Computed values

SrAg2SiSTe3 in Cm, monoclinic | r²SCAN (remark: doubtful: two programs disagree under PBEsol) | mean electron mass: 0.52 electron masses
Ba2Ca2SiGeO8 in Pm, monoclinic | GGA-PBEsol | energy of formation: -2.81 eV per atom
BaYZn2Ge2 in P-3m1, trigonal | r²SCAN | density: 5.883 g/cm³ | mean distance to the nearest neighbour: 2.747 Å | lattice constant a: 4.254 Å | mean distance from the Y site to its 12 nearest neighbours: 3.136 Å
RbLiMgSe2 in I-4m2, tetragonal | r²SCAN | volume: 26.2 Å³ per atom